Computed values

Calculations on Zr2Sn (P4/nmm) with r2SCAN yield a ρλ figure of merit along the worst transport axis of 36.1 ×10⁻¹⁶ Ω m².
With r²SCAN+rVV10, we obtain for La6Ge2AsTe3 (C2/m) a V/N of 32 Å³ per atom.
With r2SCAN, we obtain for Y4IrGa3 (Pmm2) a mean atoms-in-molecules (AIM) charge on Y of 1.59 e, a mean atoms-in-molecules (AIM) charge on Ir of -2.27 e and a mean atoms-in-molecules (AIM) charge on Ga of -1.36 e.
With r²SCAN+rVV10, we obtain for CsLiZnCl4 (P21/m) a Li quadrupolar coupling constant C_Q (absolute value) of 0.020 MHz, a highest nuclear quadrupole resonance frequency of lithium of 0.012 MHz, a V_zz(Zn) of 2.64 ×10²¹ V/m², a quadrupole asymmetry parameter for zinc of 0.59, a Zn quadrupolar coupling constant C_Q (absolute value) of 7.79 MHz and a highest nuclear quadrupole resonance frequency of zinc of 2.20 MHz.
Calculations on Sc2TiPt3 (Immm) with r2SCAN yield an elastic constant C44 of 79.0 GPa, an elastic constant C55 of 35.9 GPa and an elastic constant C66 of 72.7 GPa.
With HSE06, we obtain for Ho5O4(TeO3)2Cl3 (C2/m) (remark: 4f levels left out) a calculated energy gap of 4.9 eV.
Calculations on Sr4S3 (R-3m) with r²SCAN+rVV10 (remark: metallic, and in good metals electrons carry most of the heat) yield a ratio of bulk to shear moduli (K/G) of 1.88, a longitudinal acoustic velocity of 4.47 km s⁻¹, a transverse elastic wave velocity v_t of 2.49 km s⁻¹, an average sound speed v_avg of 2.77 km s⁻¹, a θ_Debye of 262 K and a κ_min of 0.53 W/(m K).
Calculations on BaLaAuSe3 (P2_1/m) with r²SCAN + spin-orbit coupling yield a spin splitting ΔE_VB of 0.00 meV, a spin-splitting parameter α of the valence band of 0.00 eV Å, a spin splitting Δ_CB of 0.00 meV and a coefficient α of the linear-in-k spin splitting in the conduction band of 0.00 eV Å.
Calculations on Ba2Mg4AgGe3 (P-4m2) with r2SCAN yield a dip position in the reflection spectrum of 580 nm and a reflectance at the local minimum of the reflection spectrum of 38 %.
With r²SCAN shifted to the HSE06 gap, we obtain for YAg2SbS4 (P2/m) a RI at 589 nm (vibration direction 5° from a) of 4.06, a 589 nm index of refraction with vibration direction nearly normal to (001) of 4.53 and a refractive index at 589 nm for light polarized along b of 4.66.
With r²SCAN+rVV10, we obtain for Zr2BCl2 (R-3m) a Zr–B nearest-neighbor distance of 2.40 Å and a Zr–Cl nearest-neighbor distance of 2.66 Å.
With r²SCAN+rVV10, we obtain for Ba2In2As2P (C2/m) a heat of formation of -0.9 eV per atom.
With r²SCAN+rVV10, we obtain for TlBiHgTe3 (Cmcm) an E above hull of 21 meV per atom, a cohesive energy E_c of 2.46 eV per atom, a ρ of 8.44 g/cm^3 and an E_form (SOC) of -0.209 eV per atom.
With r²SCAN+rVV10, we obtain for LiAt (P6_3mc) a DOS effective mass m_d* of the conduction band of 0.26 m_e, a conduction-band effective DOS at 300 K of 3.3e+18 cm⁻³, an energy separation to the next conduction band of 1.45 eV, a m_h of 1.8 m_e, a valence-band density-of-states effective mass of 3.0 m_e and an effective density of states in the valence band at 300 K of 1.3e+20 cm⁻³.
With r2SCAN, we obtain for B2 PdCu an interband contribution to ε_2 at 3 eV of 9.7 and an interband contribution to ε_2 at 5 eV of 5.6.
Calculations on RbTlHg2Cl6 (C2/c) with r²SCAN+rVV10 yield a mean atoms-in-molecules (AIM) charge on Rb of 0.87 e, a mean atoms-in-molecules (AIM) charge on Tl of 0.72 e, a mean atoms-in-molecules (AIM) charge on Hg of 0.91 e and a mean atoms-in-molecules (AIM) charge on Cl of -0.57 e.